Calculated properties

β-WSnO4 was studied in DFT-r2SCAN, where its enthalpy of formation equals -1.99 eV atom⁻¹. Experiment gives WSnO4 (phase not stated) a formation enthalpy of -1163 kJ/mol (298 K).

stibnite Sb2S3 in Pnma (uniaxial strain ∥ [001]: -1.5%) was studied in HSE06+D3(BJ), where its computed minimum vertical band gap equals 1.920 eV. Measurements on unstrained Sb2S3 (Pnma) find a smallest direct gap of 1.72 eV (single crystal, direct, optical absorption).

ordered Hf0.5Ti0.5Te2 in P2/m was studied in vdW-DF-cx, where its density of states N(E) averaged over approximately E_F ± 0.2 eV equals 0.381 states/eV per atom.

Co2Ge in Pnma (uniaxially strained by +1.6% along [010], zero transverse strain) was studied in DFT-PBEsol, where its average nearest-neighbor distance equals 2.358 Å, its shortest Ge–X distance (X in the first shell) equals 2.339 Å and its longest Ge–X distance (X = first-shell neighbor) equals 2.626 Å.

Within PBEsol+DMFT, TaMoSi in P-62m is found to have a computed E_g of 0.00 eV.

Co3AgNi4 in P4/mmm was studied in MACE-MPA-0 (machine-learned potential), where its VRH shear modulus G equals 90.12 GPa, its Hill Young's modulus E_H equals 232.5 GPa, its C11 equals 342.1 GPa, its C12 equals 75.22 GPa, its C13 equals 140.5 GPa and its C33 equals 264.5 GPa.

Within PET-MAD-S 1.6 (machine-learned potential), ScAlPAs in I41md is found to have a minimum optical phonon frequency ω_min at the Γ point (imaginary modes negative) of -58.61 cm^-1.

FeCo2Ni in P2/m was studied in AM05, where its density of states N(E) averaged over approximately E_F ± 0.2 eV equals 0.862 states/eV per atom, its mean Fermi velocity ⟨v_F⟩ equals 3.058 10⁵ m/s, its spin polarization near E_F equals -62.44 % and its largest on-site spin moment equals 2.546 Bohr magnetons.

Pt7Ni4 in P-1 ((010)-plane biaxial strain: -2%) was studied in PET-OMat-S (machine-learned potential), where its V/N equals 13.8 Å³ per atom.

Within BEEF-vdW, Sc4Sb2SiP in P-3m1 is found to have a density of states N(E) averaged over approximately E_F ± 0.2 eV of 0.365 states/eV per atom.

Within DFT-r2SCAN, CaYCo2Ga in Imm2 is found to have an incompressibility of 86 GPa.

Within DFT-r2SCAN, Sr3MnO in Pm-3m is found to have a V/N of 28.7 Å³ per atom.

Sc4Po3Te in Pm-3m was studied in DFT-r2SCAN, where its incompressibility equals 60 GPa.

Within DFT-r2SCAN, TiMoTaC3 in C2/c is found to have a reflectance at 589 nm of 42.16 %, an optical constant n at 589 nm of 2.528, an extinction coefficient k at 589 nm of 2.244, an optical constant n at 193 nm of 2.061 and an extinction coefficient k at 193 nm of 2.330.

Mo2WMn6Si3 in C2/m was studied in SevenNet-l3i5 (machine-learned potential), where its V/N equals 12.2 Å³ per atom.

CaCdC2O6 in R-3 was studied in r2SCAN+D3(BJ) (remark: without LO-TO splitting), where its top zone-centre optical mode equals 1428 cm^-1.